otherwise clean Si(001)-2×1, with one C atom just under the site, reaction SiH2Cl* → SiHCl* + H* (decomposition of an adsorbed fragment; the group's H moves to a surface Si atom that is three or more bonds from its site, and its Si atom bonds to a surface Si atom that is two bonds from its site) at the two atoms of one dimer (Si-SiH2Cl and Si-Cl), 2.36 nm² cell / r2SCAN+rVV10 (remark: other bonds change too) / length of the new H-Si bond in the product 1.49 Å / length of the new Si-Si bond in the product 2.39 Å
(001)-(2×1) surface of Si, clean away from the reaction site, reaction C(CH3)3* → H* + CH2C(CH3)2(g) (β-hydride elimination; the group's β H atom goes to a surface Si atom that is two bonds from its site) at the two atoms of one dimer (Si-C(CH3)3 and Si-H), periodic surface cell, 2.36 nm² / r2SCAN+rVV10 (remark: a state with two lone dangling bonds may have a lower, spin-polarized form) / length of the new H-Si bond in the product 1.49 Å
otherwise clean Si(001)-2×1, with one Ge atom in the nearest like top site that isn't bonded to the site, reaction BH2* → BH* + H* (decomposition of an adsorbed fragment; the group's H moves to a surface Si atom that is three or more bonds from its site, and its B atom bonds to a surface Si atom that is two bonds from its site) at the two atoms of one dimer (Si-BH2 and Si-H), 2.36 nm² cell / r2SCAN+rVV10 (remark: a bare dimer is flat rather than buckled in some state; the surface rearranged as it relaxed) / length of the new H-Si bond in the product 1.49 Å / length of the new B-Si bond in the product 2.00 Å
otherwise clean (2×1)-Si(001) with a lone P atom right below the active site, reaction SiH3* → SiH2* + H* (decomposition of an adsorbed fragment; the group's H moves to a surface Si atom that is three or more bonds from its site, and its Si atom bonds to a surface Si atom that is two bonds from its site) at the two atoms of one dimer (Si-SiH3 and Si-H), periodic surface cell, 2.36 nm² / r2SCAN+rVV10 (remark: a bare dimer is flat rather than buckled in some state) / length of the new H-Si bond in the product 1.49 Å / length of the new Si-Si bond in the product 2.40 Å
dried amorphous SiO<sub>2</sub> with 1.4 × 10¹⁴ free OH/cm² and strained, exposed surface Si, reaction SiHCl3 → SiCl3* + H*, simulation cell cross-section 1.45 nm² / r2SCAN+rVV10 (remark: one patch of a glass that a learned potential made; the slab has a lower form) / length of the new H-Si bond in the product 1.45 Å / length of the new Si-O bond in the product 1.61 Å